one N atom replacing one O atom in amorphous In-Ga-Zn oxide (In:Ga:Zn atomic ratio 2:2:1), E<sub>F</sub> = E<sub>CBM</sub>, chemical potentials from ½N<sub>2</sub> and ½O<sub>2</sub>, O site with bonds of 1.93 Å to Ga, 2.09 and 2.15 Å to In and 2.15 Å to Zn before substitution | DD-PBE0 (remark: a learned potential made the glass; not checked against measurements, and a related check on crystals missed; one site in one model) | formation energy (charge +1): 6.20 eV | formation energy (charge -1): 3.79 eV
Ta2C (space group P-3m1), W migration by the vacancy mechanism, on Ta's site, paired with a vacancy of Ta | HSE06 on r2SCAN geometries (remark: not checked against measurements; a hybrid on so coarse a k-mesh is unreliable in a metal; activation energies built on it missed their lab check) | migration barrier (within the (001) plane): 4.20 eV | top of the highest hop in which the guest moves (above the lowest guest-vacancy pair): 4.20 eV
gaseous AsClBr, name: bromochloroarsenic | B2GP-PLYP-D3(BJ)//ωB97X-D3(BJ) (remark: not checked against measurements) | vertical ionization energy: 8.56 eV | adiabatic ionization energy: 8.47 eV | vertical electron affinity: 1.54 eV
the aqueous half-reaction [MoO2Cl2(OH)]²⁻ + H2O + H⁺ + e⁻ ⇌ [MoCl2(OH)4]²⁻ | ωB97M-V/SMD//B3LYP-D4 with no outer waters (remark: this method missed its lab check; the method's mean absolute error on like measurements is 0.49 V) | standard reduction potential vs SHE: -0.09 V
pristine RuAl (110) facet, C atom (in C10H9Co2O4; bonded to 2 C and 2 Co) of reacted dicobalt hexacarbonyl tert-butylacetylene (split into C10H9Co2O4 (on Al and Ru), 2 × CO (on Ru) and H (on Ru)), surface coverage 1.00 nm⁻² | RPBE ΔSCF on r2SCAN+rVV10 geometries (remark: its lab check passed, but had no case like this; other products may be lower) | core-level C 1s binding energy (from the Fermi level, calibrated to one measured line): 283.49 eV
bare tungsten(110), reaction Zr(NMe2)4 → C8H23N4Zr* + H* (by C-H scission; Zr(NMe2)4 = tetrakis(dimethylamido)zirconium) at a full inhibitor layer of acetylacetone (enol) (bound by Hacac → C5H7O2* + ½ H2; 2.7 per nm²), 1.48 nm² surface unit cell, gas-phase pressure of 10 Pa | transition-state theory on optB88-vdW//r2SCAN+rVV10 (remark: not checked against measurements; a product has no bond to the surface, and might desorb; an unconfirmed saddle; with estimated vibrations) | log10 of the reverse rate constant in s⁻¹ (250 °C): 5.4
dissociation step CH<sub>2</sub>NH(a) → CH<sub>2</sub>(a) + NH(a) on the Si-terminated C49-TiSi<sub>2</sub>(021) slab (bulk cell with a < c < b) | optB88-vdW//rev-vdW-DF2 (remark: not checked against measurements; the surface itself rearranges) | reaction energy (each species adsorbed separately): -0.81 eV
amorphous TiO2 with 4.1 OH per nm², reaction O-H* + Ru(tmm)(CO)3 → O-Ru(CO)3(tmm·H)* (Ru(tmm)(CO)3 = tricarbonyl(trimethylenemethane)ruthenium) at a full inhibitor layer of trimethoxy(propyl)silane (bound by Si(nPr)(OMe)3 + H* → SiC5H13O2* + CH4O; 2.0 per nm²), less one molecule per cell,, 1.46 nm² cell, gas at 10 Pa | transition-state theory on r2SCAN+rVV10 (remark: not checked against measurements; one patch of a glass that a learned potential made; the product can fall back, so it assumes a further step that takes 1 s; with estimated vibrations) | log10 of the net rate per site in s⁻¹, ignoring competing reactions (150 °C): -6.8 | log10 of the net rate per site in s⁻¹, ignoring competing reactions (250 °C): -7.8 | log10 of the net rate per site in s⁻¹, ignoring competing reactions (350 °C): -8.8
freestanding (111)-oriented cubic fluorite CeO<sub>2</sub> (Fm-3m) film 3 cation layers thick, clean surface | one-shot HSE06 on r2SCAN+rVV10 orbitals and geometries (remark: not checked against measurements; one-shot gaps come out too wide in this compound; the k-mesh can miss a band edge) | electron affinity (mean of both faces): 2.71 eV | theoretical band gap (counting any surface states): 4.44 eV
anatase TiO2 with 2 Dy for Ti and 1 O vacancy in 12 formula units, lowest arrangement found, stress-free, space group P1, the ideal anatase cell's axes a ≤ b | LDA (remark: the same calculation in PBEsol on the r2SCAN+rVV10 structure missed its lab check; the anatase cell is partly reconstructed) | optical permittivity along a: 6.02 | optical permittivity along b: 5.80 | optical permittivity along c: 6.06
SiCl<sub>2</sub>I<sub>2</sub>(a) → SiCl<sub>2</sub>I(a) + I(a) on the Si-terminated (112) face of the tetragonal polymorph of WSi<sub>2</sub> | harmonic transition-state theory on optB88-vdW//rev-vdW-DF2 (remark: the same calculation in rev-vdW-DF2 missed its lab check on barriers; an adsorbate has partly split) | log10 of the forward rate constant in s⁻¹ (200 °C): 11.0 | log10 of the forward rate constant in s⁻¹ (300 °C): 11.1 | log10 of the forward rate constant in s⁻¹ (400 °C): 11.2
MgCp2 adsorbed on Si(110), with one H on each top Si atom, molecularly adsorbed at 0.80 per nm² | r2SCAN+rVV10 | shortest nonbonded distance from adsorbate C to surface H: 2.66 Å
gas-phase reaction SnH3(OiPr) → SnH3 + OiPr | r2SCAN-D4//PBE0-D3(BJ) (remark: not checked against measurements) | bond dissociation enthalpy at 298 K: 304.1 kJ/mol
ZnTe (space group F-43m), I on Te's site | DD-RSH-CAM | distance from the I atom to its nearest neighbour, Zn (charge -1): 2.65 Å | displacement of the I atom from the lattice site (charge -1): 0.48 Å
AlMe3 adsorbed on hydroxylated bixbyite Y2O3(111), with 3.1 bridging OH per nm², molecularly adsorbed at 0.52 per nm² | r2SCAN+rVV10 | shortest bond from adsorbate C to surface Y: 2.84 Å | shortest bond from adsorbate Al to surface O: 1.80 Å | largest change in Al-C bond length on adsorption: 0.101 Å
free-standing (-111) slab of monoclinic (P21/c) HfO<sub>2</sub> with 6 cation layers, bare, doped with 1 Nb for Hf and 1 N for O per 44 Å² cell, dopants in the middle layers | LDA on r2SCAN+rVV10 geometries (remark: not checked against measurements) | solution energy (taking up monoclinic NbON and giving off monoclinic HfO2): 0.599 eV per Nb | magnitude of the change on doping in the vacuum-level step: 0.04 eV